Calculated properties

PBEsol0 gives ruthenium monosilicide (RuSi) in P213 (at the lattice parameters of CoSi) (remark: doubtful) a computed band gap of 1.24 eV.
HSE06@PBE predicts that cubic perovskite yttrium orthoaluminate (20 GPa) has a computed band gap of 4.82 eV.